{"formula": "Cd2Sn2BiSb3", "sg": "C2", "xc": "DFT (r2SCAN)", "E_f [eV atom⁻¹]": -0.1}
{"formula": "Sc2Ni3Ge", "sg": "P63/mmc", "xc": "DFT-PBEsol", "E_f [eV atom⁻¹]": -0.7}
{"formula": "TaNbSbO7F", "sg": "Amm2", "xc": "DFT-PBEsol", "E_f [eV atom⁻¹]": -2.5}
{"formula": "TiNb5Ge3", "sg": "R3", "xc": "DFT-PBEsol", "E_f [eV atom⁻¹]": -0.1}
{"formula": "Sc3RuCoAl3Ga", "sg": "P-6", "xc": "MACE-MPA-0 (machine-learned potential)", "E_f [eV atom⁻¹]": -0.6}
{"formula": "ZrGa2", "sg": "Cmmm", "xc": "PET-OMat-S (machine-learned potential)", "E_f [eV atom⁻¹]": -0.6}
{"formula": "HfNbTaTiC4", "sg": "P-1", "xc": "r2SCAN+SOC", "remark": "doubtful: it includes the strain energy of another functional's geometry", "E_f [eV atom⁻¹]": -0.9}
{"formula": "MgAl2O4", "sg": "Cmcm", "observed": "MgAl2O4 (Fd-3m): formation enthalpy -3.4041 eV/atom (298.15 K, oxide melt solution calorimetry)", "xc": "PBEsol+D3(BJ)", "remark": "doubtful: it includes the strain energy of another functional's geometry", "E_f [eV atom⁻¹]": -3.0}
{"formula": "BaIr2B2", "sg": "I4/mmm", "xc": "OFR2", "remark": "doubtful: it includes the strain energy of another functional's geometry", "E_f [eV atom⁻¹]": -0.6}
{"formula": "Y4AlSe2", "sg": "Cmcm", "xc": "DFT (r2SCAN)", "E_f [eV atom⁻¹]": -1.3}
{"formula": "BaSrCaPbSe4", "sg": "P2/m", "xc": "DFT (r2SCAN)", "E_f [eV atom⁻¹]": -1.9}
{"formula": "Na4Se3S", "sg": "P3m1", "xc": "hybrid DFT (HSE06)", "E_f [eV atom⁻¹]": -0.9}
{"formula": "LaRhPdIn2", "sg": "P4/nmm", "xc": "PET-OMAD-S (machine-learned potential)", "E_f [eV atom⁻¹]": -0.6}
{"formula": "NaBaHgBi", "sg": "F-43m", "xc": "DFT-PBEsol", "E_f [eV atom⁻¹]": -0.6}
{"formula": "rutile-type RuO2", "observed": "formation enthalpy -72 kcal/mol, or -1.04 eV/atom (298 K)", "xc": "DFT (r2SCAN)", "remark": "doubtful: it includes the strain energy of another functional's geometry", "E_f [eV atom⁻¹]": -1.2}
{"formula": "CaYCu2Ga4", "sg": "Amm2", "xc": "vdW-DF3-opt1", "remark": "doubtful: it includes the strain energy of another functional's geometry", "E_f [eV atom⁻¹]": -0.5}